Calculated properties

Crystal  Space group  measured  Functional  Formation energy per atom [eV atom⁻¹]
SrO2  C2/c  SrO2 (I4/mmm): formation enthalpy -153.6 kcal/mol (298 K)  HSE06  -1.93
hexagonal Be$_{2}$Sr$_{2}$O$_{3}$Te  P$\bar{6}$  -  HSE06  -2.60